Within transition-state theory on ωB97M-V//r2SCAN+rVV10, the reaction Mo(C6H6)(C6H6·H)* + H2 → Mo(C6H6·H)(H2)* + C6H6 (with the co-reactant's H-H bond parted) on methylated amorphous SiO2 (a model of SiOCH), with 2.8 Si-CH3 and 1.4 OH per nm², carrying the product of O-H* + Mo(C6H6)2 → O-Mo(C6H6)(C6H6·H)* (supercell area 1.45 nm², p_gas = 10 Pa) (remark: not checked against measurements; a lower path may exist; one patch of a glass that a learned potential made; the slab may have a lower form) is found to have an Arrhenius activation energy for reaction from the adsorbed state (250 °C) of 0.92 eV, a lg(k/s⁻¹) for the reaction starting from the adsorbed state, 250 °C of 2.3 and a log10 of the reaction probability per surface collision at 250 °C of -10.4. The reaction Ru(tmm)(CO)3 → Ru(CO)3* + tmm* (Ru(tmm)(CO)3 = tricarbonyl(trimethylenemethane)ruthenium) on H-terminated Ru(0001) with one H atom in every fcc hollow (supercell area 1.01 nm², p_gas = 10 Pa) was studied in transition-state theory on optB88-vdW//r2SCAN+rVV10 (remark: r2SCAN+rVV10 missed its lab check on sticking probabilities; another reaction may be faster; the product can fall back, so it assumes a further step that takes 1 s; the saddle may be that of another motion; with estimated vibrations), where its log10 of the net rate per site in s⁻¹ at 150 °C, ignoring competing reactions equals -21.3, its log10 of the net rate per site in s⁻¹ at 250 °C, ignoring competing reactions equals -19.9, its log10 of the net rate per site in s⁻¹ at 350 °C, ignoring competing reactions equals -18.9 and its log10 of the net rate per site in s⁻¹ at 450 °C, ignoring competing reactions equals -18.1. Within rev-vdW-DF2//r2SCAN+rVV10, the reaction Mo(C6H6)2 → Mo(C6H6)* + C6H6 on amorphous TiO2 with 4.1 OH per 100 Å² of surface (1.46 nm² surface unit cell) (remark: r2SCAN+rVV10 missed its lab check on barriers; a lower path may exist; a spin crossing wasn't calculated; an electron probably moves on adsorption; one patch of a glass that a learned potential made; the adsorbed molecule is an ion; the saddle covers only part of the step; the saddle may be that of another motion) is found to have an Ea from the adsorbed state of 1.28 eV. Within rev-vdW-DF2//r2SCAN+rVV10, the reaction AlCl3 → AlCl* + Cl* + Cl* on bare Mo(110) slab (1.12 nm² surface unit cell) (remark: not checked against measurements) is found to have a ΔE_rxn (separated reactants → adsorbed products) of -3.55 eV. Trimethylgallium adsorbed on a full inhibitor layer of aniline (bound by aniline + OH* → C6H6N* + H2O; 4.2 per nm²) on amorphous HfO2 with 6.7 OH per 100 Å² of surface (supercell area 1.19 nm², p_gas = 10 Pa) was studied in transition-state theory on optB88-vdW//r2SCAN+rVV10 (remark: not checked against measurements; one patch of a glass that a learned potential made; with estimated vibrations), where its base-10 logarithm of the equilibrium fractional coverage of the intact adsorbate at 250 °C, without reactions equals -6.7. Within ωB97M-V//r2SCAN+rVV10, the reaction O-H* + MoO2Cl2 → O-MoO2Cl* + HCl at a full inhibitor layer of trimethoxy(phenyl)silane (bound by SiPh(OMe)3 + H* → SiC8H11O2* + CH4O; 1.8 per nm²), less one molecule per cell, on amorphous Al2O3 with 7.2 OH per 100 Å² of surface (1.11 nm² surface unit cell) (remark: not checked against measurements; one patch of a glass that a learned potential made; the slab has a lower form) is found to have a ΔE_rxn (separated reactants → adsorbed products) of -1.12 eV and a ΔEr for non-interacting reactants going to non-interacting products of -0.84 eV. Within transition-state theory on r2SCAN+rVV10, the reaction O-[C6H11]* + Ru(EtCp)2 → O-Ru(EtCp)* + [C6H11]EtCp (Ru(EtCp)2 = bis(ethylcyclopentadienyl)ruthenium) at a full inhibitor layer of 3-hexyne (bound by hexyne + H* → C6H11*; 3.1 per nm²), less one molecule per cell, on TiN(111) terminated by a full O overlayer where the next N plane would sit, with one H per three O (supercell area 1.62 nm², p_gas = 10 Pa) (remark: not checked against measurements; a surface atom is drawn up, over an unknown barrier; from a constrained structure, not a true saddle; other bonds change too; with estimated vibrations) is found to have a log10 A (s⁻¹), reaction from the adsorbed state, 250 °C of 13.5 and a lg(k/s⁻¹) for the reaction starting from the adsorbed state, 250 °C of -38.5. The reaction BuSH → SH* + C4H9* (BuSH = butanethiol) on bare cubic TaN(100), distorted (1.54 nm² cell, gas at 10 Pa) was studied in transition-state theory on r2SCAN+rVV10 (remark: this method missed its lab check on sticking probabilities; a structure isn't fully relaxed; its electronic state is in doubt; the ideal slab's distortion is peculiar to this cell; with estimated vibrations), where its log10 A (s⁻¹), reaction from the adsorbed state, 250 °C equals 13.0 and its lg(k/s⁻¹) for the reaction starting from the adsorbed state, 250 °C equals 5.8.